DFT results

WSeF2 in Cmme
functional: r²SCAN+U+rVV10
maximum local magnetic moment: 0.53 μB
volume magnetization μ$_{0M}$: 0.00 T
energetic preference for ferromagnetism over the lowest-lying alternative ordering: -60 meV per magnetic atom

SrY$_3$Cu$_4$O$_8$ in R$\bar{3}$m, No. 166
functional: DFT (r2SCAN)
elastic shear modulus: 28 GPa
tensile modulus: 78 GPa

Zn$_2$SnSb$_2$ in C2/m, No. 12, (60$\bar{1}$) facet
functional: r²SCAN+rVV10
E$_{vac}$ − E$_F$: 4.72 eV

MgIn in I4$_1$/a, No. 88, (110) facet
functional: DFT (r2SCAN)
E$_{surf}$: 0.51 J m-2

Na$_3$MgTaO$_5$ in P$\bar{1}$, No. 2, (2$\bar{1}$1) facet
functional: r²SCAN+rVV10
E$_{surf}$: 0.95 J m-2

GaGe2As in I-42d
functional: r²SCAN+rVV10
formation energy from the elements: -0.05 eV per atom

Nb$_2$Ni$_3$P$_4$ in C2/m, No. 12
functional: r²SCAN+rVV10
ρ: 6.47 g/cc
decomposition energy (negative if stable): 40 meV atom⁻¹
cohesive energy (E$_{coh}$): 5.48 eV per atom
total DOS at the Fermi energy: 0.37 per eV per atom

Mn3Zn in P4/mmm
functional: DFT (r2SCAN)
formation energy from the elements: -0.07 eV per atom